First-principles data

IrCu3Al5 [Imm2]
functional: PET-OMat-S (machine-learned potential)
enthalpy of formation: -0.24 eV per atom

VTiTaC3 [I4mm], (110) surface, 8.6 Å film
functional: PBEsol
workfunction: 3.91 eV